At the HSE06-D3(BJ)//r²SCAN+rVV10 level, the reaction O-H* + Si(nPr)Cl3 → O-SiCl3* + C3H8 (first ligand exchange) on amorphous SiO2 surface with an OH density of 4.1 nm⁻² (surface supercell of 1.45 nm²) (remark: r2SCAN+rVV10 missed its lab check on barriers; one patch of a glass that a learned potential made) shows an activation barrier (from the adsorbed state) of 2.15 eV, a transition-state energy (relative to the separated reactants) of 1.22 eV, a reverse barrier (from the adsorbed products) of 3.03 eV and an overall barrier (largest rise from any state to a later one, desorption included) of 2.15 eV.